DFT results

formula; space group; system; method; VBM depth below vacuum [eV]
chalcopyrite ZnGeP2; I-42d, #122; (110) facet, 7.8 Å film; GGA-PBEsol; 5.34